First-principles data

crystal; space group; system; functional; remark; result
β-Si3N4(0001) with 6.0 NH2 and 6.0 NH per nm²; -; "N atom (in Cl4H3N2Si2; bonded to 2 H and N; donating an H bond to N) of the adsorbed product of the step N-Si(SiCl3)Cl2* + N2H4 → N-Si(SiCl3)Cl(NHNH2)* + HCl (earlier: Si2Cl6 binds at N-H and loses Cl as HCl; SiCl3 = trichlorosilyl), coverage 0.67 per nm²"; PBEsol ΔSCF on r2SCAN+rVV10 geometries; "not checked against measurements; the product may have lower forms"; core-level N 1s binding-energy shift (relative to N bonded to 2 H and N in gaseous N2H4) -1.73 eV
pristine p(2×2)-reconstructed Si(100) with buckled dimers; -; "N atom (in C4H12NSi; bonded to 2 C and Si, and to Si of the surface) of reacted SiH2(NEt2)2 (split into C4H12NSi (on Si) and C4H10N (on Si)), adsorbed at an areal density of 0.42/nm²"; PBEsol ΔSCF on r2SCAN+rVV10 geometries; "not checked against measurements; other products may be lower"; core-level N 1s binding-energy shift (relative to N bonded to 2 C and Si in gaseous SiH2(NEt2)2) 1.45 eV
Si3N4 on the polar faces of Al0.25Ga0.75N; -; "N atom (bonded to 2 Si at 1.73 to 1.76 Å and 1 Al at 1.95 Å; 0.0 Å from the defect's centre; 1.1 Å into the amorphous Si3N4 from the interface at the metal face (0001) of Al0.25Ga0.75N) at an N dangling bond (backed by two Si and one Al) (charge 0; spin moment 1 μB; 1.1 Å into the amorphous Si3N4 from the interface at the metal face (0001) of Al0.25Ga0.75N) in a stack"; HSE06 ΔSCF; "atoms' shifts narrowly missed their lab check; one small model of the interface; the mean of any spin-split line; the carrier is trapped on other atoms nearby"; core-level N 1s binding-energy shift (relative to the same atom without the defect) -2.10 eV
monoclinic HfO2(001) after amination, with bridge-bonded NH2 at 3.8 nm⁻² and bridge-bonded OH at 3.8 nm⁻²; -; "N atom (bonded to 3 H, and to Hf of the surface; donating an H bond to O) of intact adsorbed NH3, adsorbed at an areal density of 0.95/nm²"; HSE06 ΔSCF on r2SCAN+rVV10 geometries; "not checked against measurements; the surface is metastable, as it has a lower form"; core-level N 1s binding-energy shift (relative to N bonded to 3 H in gaseous NH3) -0.45 eV
GaN capped with Si3N4 on its polar surfaces; -; "N atom (bonded to 3 Si at 1.75 to 1.86 Å; 3.3 Å from the defect's centre; 2.8 Å into the amorphous Si3N4 from the interface at the N face (000-1) of GaN) at interstitial H (charge +1; 0.2 Å into the amorphous Si3N4 from the interface at the N face (000-1) of GaN) in a stack"; PBEsol ΔSCF on HSE06 geometries; "atoms' shifts narrowly missed their lab check; one small model of the interface"; "core-level N 1s binding-energy shift (relative to the same atom without the defect) 0.29 eV; initial-state part of the N 1s shift (relative to the same atom without the defect) 0.31 eV; final-state (screening) part of the N 1s shift (relative to the same atom without the defect) -0.02 eV"
4H-SiC; P63mc; interstitial N next to interstitial N, 4H polytype, charge -2, on the C site with 4 Si at 1.88 to 1.90 Å, atom: N with 1 C at 1.44 Å and 3 Si at 1.81 to 1.85 Å, part of the defect; PBEsol ΔSCF on r2SCAN geometries; such values missed their lab check; core-level N 1s binding-energy shift (relative to N on C's site at charge +1) -3.97 eV
zinc-blende ZnSe; F-43m; N on Se's site next to a vacancy of Se, charge -1, atom: N with 4 Zn at 1.91 to 1.98 Å, part of the defect; HSE06 ΔSCF on r2SCAN geometries; such values missed their lab check; core-level N 1s binding-energy shift (relative to N on Se's site at charge -1) 0.15 eV
(001)-oriented anatase TiO2 after surface hydroxylation (4.7 × 10¹⁴ terminal OH groups/cm²); -; "N atom (in C11H24HfN3; bonded to 2 C and Hf; N-C 1.44 to 1.45 Å, N-Hf 2.01 Å) of reacted HfCp(NMe2)3 (turned into C11H24HfN3 (with H from the slab, on O)), adsorbed at an areal density of 0.78/nm²"; PBEsol ΔSCF on r2SCAN+rVV10 geometries; "not checked against measurements; the real surface's full reconstruction is left out; other products may be lower"; core-level N 1s binding-energy shift (relative to N bonded to 2 C and Hf in gaseous HfCp(NMe2)3, a mean over 3 such atoms) -0.16 eV
HZO; Pc; titanium atom occupying a hafnium lattice site next to a nitrogen atom occupying an oxygen lattice site (Ti_Hf–N_O), polar orthorhombic phase, Hf and Zr in alternate (001) planes, charge -1, on the O site with 2 Hf at 2.12 to 2.24 Å and 2 Zr at 2.15 to 2.26 Å, atom: N with 1 Ti at 1.90 Å, 2 Zr at 2.15 to 2.26 Å and 1 Hf at 2.23 Å, part of the defect; PBEsol ΔSCF on r2SCAN geometries; such values missed their lab check; core-level N 1s binding-energy shift (relative to N on O's site at charge -1) 0.27 eV
clean NiSi(010) slab (Miller indices referred to the Pnma cell with b shortest); -; N atom (bonded to H, C and Si) of intact adsorbed SiH2(NHtBu)2, adsorbed at an areal density of 0.44/nm²; PBEsol ΔSCF on r2SCAN+rVV10 geometries; "not checked against measurements; the thin slab distorts; the surface is metastable, as it has a lower form"; core-level N 1s binding-energy shift (relative to N bonded to H, C and Si in gaseous SiH2(NHtBu)2, after adding the adsorbate-free surface's work function) -0.25 eV
silanol-terminated SiO2 (α-cristobalite, (101) face) with 4.9 single ≡Si–OH sites per nm²; -; "N atom (in a molecule with no bond to the surface; bonded to 2 C and Si; accepting an H bond from O) of intact adsorbed SiH3(NEt2), adsorbed at an areal density of 0.61/nm²"; HSE06 ΔSCF on r2SCAN+rVV10 geometries; not checked against measurements; core-level N 1s binding-energy shift (relative to N bonded to 2 C and Si in gaseous SiH3(NEt2)) 0.47 eV
(001)Si/Si4O5N2 structure; -; "N atom (bonded to 3 Si at 1.72 to 1.77 Å; 3.8 Å from the defect's centre; 1.7 Å into the amorphous Si4O5N2 from the interface) at a Si dangling bond (backed by three Si, a model of the Pb1 centre) with added O (charge +1; 0.5 Å into the Si from the interface) in a stack"; r2SCAN ΔSCF on HSE06 geometries; "atoms' shifts narrowly missed their lab check; one small model of the interface"; core-level N 1s binding-energy shift (relative to the mean line inside the amorphous Si4O5N2 without the defect) -0.05 eV